Simulation summary

BaMg3TiN4 [Cm], Al on Mg's site, site 2a at 0.65 0 0.83 by DD-RSH-CAM (remark: further charges may be stable) => trap depth Ec − Et (+/0) 0.35 eV
Y4Zr3O12 [P-1], interstitial Zr by DD-RSH-CAM => trap depth Ec − Et (+/0) 1.40 eV, trap depth Ec − Et (0/-) 0.65 eV
defect-spinel Al2S3, titanium atom occupying an aluminum lattice site, Wyckoff site 16h, x = 0, y = 0.02, z = 0.67 by DD-RSH-CAM => trap depth Ec − Et (0/-) 0.34 eV
γ-Y2Si2O7 [P2_1/c], chromium atom occupying an yttrium lattice site by r²SCAN with HSE06 band edges => trap depth Ec − Et (-/2-) 0.16 eV
rhombohedral BaTiO3, hydrogen at an interstitial site by DD-RSH-CAM (remark: further charges may be stable) => trap depth Ec − Et (+/0) 1.46 eV
BaTi4O9 [Pmmn], Nb on Ti's site, site 4e at 0.25 0.54 0.69 by DD-RSH-CAM => trap depth Ec − Et (+/0) 1.24 eV, trap depth Ec − Et (0/-) 0.28 eV
Zn2Si2SbAs3 [C2], phosphorus atom occupying a silicon lattice site by DD-RSH-CAM => trap depth Ec − Et (0/-) 0.08 eV
WSb2O6 [P-1], oxygen self-interstitial by r²SCAN with HSE06 band edges (remark: further charges may be stable) => trap depth Ec − Et (0/2-) 0.40 eV
potassium aluminum arsenide K3Al2As3 [P2_1/m], aluminum self-interstitial by HSE06 hybrid DFT => trap depth Ec − Et (0/-) 0.55 eV
ZnAu2F8 [P21/c], Fe on Zn's site by r²SCAN with HSE06 band edges => trap depth Ec − Et (+/0) 1.48 eV
Ca2ZrTiSi2O10 [P-1], niobium atom occupying a titanium lattice site by r²SCAN with HSE06 band edges (remark: further charges may be stable) => trap depth Ec − Et (+/0) 0.89 eV
barium tungsten oxide Ba3W2O9 [R-3c], yttrium atom occupying a barium lattice site by r²SCAN with HSE06 band edges (remark: further charges may be stable) => trap depth Ec − Et (+/-) 0.97 eV
fergusonite YNbO4, fluorine atom occupying an oxygen lattice site, 8f (0.16, 0.29, 0.66) by r²SCAN with HSE06 band edges (remark: further charges may be stable) => trap depth Ec − Et (+/0) 0.97 eV, trap depth Ec − Et (0/-) 0.53 eV
hafnium titanium oxide Hf3TiO8 [P-1], niobium atom occupying a hafnium lattice site, 2i site at (0.22, 0.79, 0.77) by DD-RSH-CAM (remark: further charges may be stable) => trap depth Ec − Et (+/-) 1.59 eV
Sr3GeO5 [P4/ncc], germanium self-interstitial by r²SCAN with HSE06 band edges (remark: further charges may be stable) => trap depth Ec − Et (-/2-) 0.54 eV
Li2(OH)I [Pnma], holmium atom occupying a lithium lattice site by DD-RSH-CAM (remark: 4f levels left out) => trap depth Ec − Et (0/-) 0.85 eV
niobium oxide Nb2O5 [P1], fluorine atom occupying an oxygen lattice site, 1a (0.86, 0.31, 0.41) by r²SCAN with HSE06 band edges (remark: further charges may be stable) => trap depth Ec − Et (+/0) 0.38 eV
apatite-type Ba5V3O12F, promethium atom occupying a barium lattice site, 4f site at (1/3, 2/3, 0.0) by r²SCAN with HSE06 band edges (remark: further charges may be stable; 4f levels left out) => trap depth Ec − Et (+/0) 0.82 eV
scandium niobium oxide ScNbO4 [Pnc2], niobium on the scandium site by HSE06 hybrid DFT (remark: further charges may be stable) => trap depth Ec − Et (-/2-) 0.49 eV
MgCdSi2As4 [I-4], cadmium vacancy by HSE06 hybrid DFT => trap depth Ec − Et (-/2-) 1.23 eV
BaAl2O(BO3)2 [R32], Ni on Al's site by r²SCAN with HSE06 band edges => trap depth Ec − Et (-/2-) 0.11 eV
BaHf(BO3)2 [R-3c], hafnium on the barium site by r²SCAN with HSE06 band edges => trap depth Ec − Et (3-/4-) 0.38 eV
strontium tantalum fluoride SrTaF7 [P2_1/m], titanium atom occupying a tantalum lattice site by DD-RSH-CAM => trap depth Ec − Et (-/2-) 2.07 eV
cesium niobium bromide CsNb4Br11 [Pmma], sulfur atom occupying a bromine lattice site, Wyckoff position 4j (0.09, 0.5, 0.22) by r²SCAN+rVV10 with HSE06 band edges => trap depth Ec − Et (0/-) 0.29 eV
magnesium cadmium oxide Mg2CdO3 [P-3m1], iron atom occupying a magnesium lattice site by r²SCAN with HSE06 band edges => trap depth Ec − Et (+/0) 0.48 eV
dolomite-type BaTi(BO3)2, silicon atom occupying a boron lattice site by DD-RSH-CAM (remark: further charges may be stable; The perfect crystal gains by a distortion that a defect or a carrier set off in another calculation, so it is probably unstable at 0 K, and these numbers are for the undistorted form) => trap depth Ec − Et (+/0) 1.92 eV
strontium bismuth oxide SrBi2O6 [P-31m], strontium on the bismuth site by r²SCAN with HSE06 band edges (remark: further charges may be stable) => trap depth Ec − Et (+/2-) 0.46 eV
barium strontium oxide BaSr3O4 [Cmmm], vanadium atom occupying a strontium lattice site, crystallographic site 2b, atomic coordinates (0.5, 0, 0) by r²SCAN with HSE06 band edges => trap depth Ec − Et (2+/+) 1.20 eV, trap depth Ec − Et (+/0) 0.81 eV
aluminum tantalum oxide AlTaO4 [C2/m], tungsten atom occupying a tantalum lattice site by HSE06 hybrid DFT => trap depth Ec − Et (0/-) 0.72 eV
spinel ZnRh2O4, vanadium atom occupying a rhodium lattice site by r²SCAN with HSE06 band edges => trap depth Ec − Et (0/-) 0.13 eV
Hf3O3N2 [Cmcm], chlorine atom occupying an oxygen lattice site, 8f (0, 0.04, 0.12) by r²SCAN with HSE06 band edges => trap depth Ec − Et (0/-) 0.87 eV
bismuth magnesium oxide Bi2Mg4O9 [P-3c1], bismuth on the magnesium site, 4d site at (1/3, 2/3, 0.02) by r²SCAN with HSE06 band edges (remark: further charges may be stable) => trap depth Ec − Et (3+/2+) 1.13 eV